Crystal, Symmetry, System, Functional, Remark, Result
FeMnBi2O6, "R3, no. 146", biaxially strained by -1.5% in the (0001) plane, LDA, -, DOS within ~0.2 eV of E_F 0.373 states/eV per atom; spin polarization near the Fermi level -99.06 %; maximum local spin moment 3.467 μ_B
NbHfSr2O6, "P4/mmm, no. 123", -, r²SCAN, -, DOS within ~0.2 eV of E_F 0.232 states/eV per atom
SnV3Nb3Ge, "Pmm2, no. 25", under uniaxial strain of -1.6% in the [010] direction, GGA-PBE, -, DOS within ~0.2 eV of E_F 1.332 states/eV per atom; total energy per atom referenced to zero strain 2.144 meV per atom; uniaxial normal stress (compression negative) -2.760 GPa
Nb2CaSrO6, "P4/mmm, no. 123", -, r²SCAN, -, DOS within ~0.2 eV of E_F 0.238 states/eV per atom
WReO6, P4/mmm, -, WC, -, DOS within ~0.2 eV of E_F 0.170 states/eV per atom
SnZrS2Se2, "Cm, no. 8", -, LDA, -, DOS within ~0.2 eV of E_F 0.215 states/eV per atom
GeSi2C3, "P3m1, no. 156", -, LDA, -, DOS within ~0.2 eV of E_F 0.157 states/eV per atom
Na2MgCd, P63/mmc, +4.5% uniaxial strain along [1-100], r²SCAN, -, DOS within ~0.2 eV of E_F 0.463 states/eV per atom
Ge3C, "P3m1, no. 156", -, GGA-PBE, doubtful, DOS within ~0.2 eV of E_F 0.174 states/eV per atom; average v_F 4.592 10⁵ m/s
full-Heusler Co2MoSi, -, -, vdW-DF-cx, -, DOS within ~0.2 eV of E_F 1.689 states/eV per atom; average v_F 1.768 10⁵ m/s; spin polarization near the Fermi level -40.34 %; maximum local spin moment 0.619 μ_B
NbZrCN, "P4/mmm, no. 123", "+3.6% biaxial strain in (001), no Poisson relaxation", GGA-PBEsol, -, DOS within ~0.2 eV of E_F 0.384 states/eV per atom; average v_F 7.536 10⁵ m/s; total energy per atom referenced to zero strain 63.91 meV per atom; mean biaxial stress (tension positive) 22.67 GPa
In2PAs, "R-3m, no. 166", -, LDA, -, DOS within ~0.2 eV of E_F 0.538 states/eV per atom; average v_F 7.216 10⁵ m/s
V2Si3C5, "P3m1, no. 156", with the lattice vectors of W2Si3C5, GGA-PBEsol, -, DOS within ~0.2 eV of E_F 0.418 states/eV per atom; spin polarization near the Fermi level 14.08 %; maximum local spin moment 0.445 μ_B
B2 RuTi, -, biaxially strained by -2.4% in the (001) plane, GGA-PBE, -, DOS within ~0.2 eV of E_F 0.265 states/eV per atom; average v_F 7.107 10⁵ m/s; total energy per atom referenced to zero strain 26.59 meV per atom; mean biaxial stress (tension positive) -12.06 GPa
SnGe7, Pmm2, -, GGA-PBE, -, DOS within ~0.2 eV of E_F 0.043 states/eV per atom
AlCdZn, "P4mm, no. 99", under uniaxial strain of -3% in the [110] direction, GGA-PBE, -, DOS within ~0.2 eV of E_F 0.275 states/eV per atom; average v_F 10.32 10⁵ m/s
ZnPt, "P4/mmm, no. 123", with the lattice vectors of NiZn, rSCAN, -, DOS within ~0.2 eV of E_F 0.173 states/eV per atom; average v_F 13.65 10⁵ m/s
Mo2ReS5Se, -, "sheet, +1.6% biaxial strain in its plane", GGA-PBE, doubtful, DOS within ~0.2 eV of E_F 0.327 states/eV per atom
TaSe2, -, sheet, GGA-PBE, -, DOS within ~0.2 eV of E_F 0.595 states/eV per atom; average in-plane Young's modulus of the sheet 76.65 N/m
Sn2GeSi, Pmm2, +1% biaxial strain in the (001) plane, r2SCAN+D3(BJ), -, DOS within ~0.2 eV of E_F 0.034 states/eV per atom; total energy per atom referenced to zero strain 1.691 meV per atom; mean biaxial stress (tension positive) 0.983 GPa
rhombohedral Sb, R-3m, at 3 GPa, PBE+SOC, doubtful, DOS within ~0.2 eV of E_F 0.131 states/eV per atom
AuSbS2, "P4mm, no. 99", -, PBE+D3(BJ), doubtful, DOS within ~0.2 eV of E_F 0.254 states/eV per atom
L12 In3Y, -, -, GGA-PBEsol, doubtful, DOS within ~0.2 eV of E_F 0.470 states/eV per atom; average v_F 6.399 10⁵ m/s
NiPdB2, "Pmn21, no. 31", with the lattice vectors of FeNiB2, GGA-PBEsol, -, DOS within ~0.2 eV of E_F 0.333 states/eV per atom
Hf2CSi, "R-3m, no. 166", under 2 GPa pressure, GGA-PBE, -, DOS within ~0.2 eV of E_F 0.350 states/eV per atom
NbTiCrN3, "P3m1, no. 156", "-3% biaxial strain in (0001), no Poisson relaxation", GGA-PBEsol, -, DOS within ~0.2 eV of E_F 0.455 states/eV per atom; spin polarization near the Fermi level 7.04 %; maximum local spin moment 2.068 μ_B; total energy per atom referenced to zero strain 41.21 meV per atom; mean biaxial stress (tension positive) -24.38 GPa
Si, "Pm-3m, no. 221", under 10 GPa pressure, GGA-PBE, -, DOS within ~0.2 eV of E_F 0.401 states/eV per atom; average v_F 13.30 10⁵ m/s
Fe2PI, P3m1, on the lattice of Mn2PI, rev-vdW-DF2, -, DOS within ~0.2 eV of E_F 1.180 states/eV per atom; average v_F 1.277 10⁵ m/s; spin polarization near the Fermi level -31.27 %; maximum local spin moment 2.714 μ_B
Sn4Cu, "Ccce, no. 68", biaxially strained by +1.5% in the (010) plane, GGA-PBE, doubtful, DOS within ~0.2 eV of E_F 0.498 states/eV per atom; total energy per atom referenced to zero strain 3.554 meV per atom
CoNi3Ge2Si2, Pm, +0.5% biaxial strain in the (001) plane, rev-vdW-DF2, -, DOS within ~0.2 eV of E_F 0.281 states/eV per atom
Mo3NbN4, "P2/m, no. 10", under uniaxial strain of -1% in the [001] direction, r²SCAN, -, DOS within ~0.2 eV of E_F 0.462 states/eV per atom; total energy per atom referenced to zero strain 2.238 meV per atom; uniaxial normal stress (compression negative) -7.041 GPa
NiPd2PtSi4, "Pm, no. 6", under 3 GPa pressure, GGA-PBEsol, -, DOS within ~0.2 eV of E_F 0.258 states/eV per atom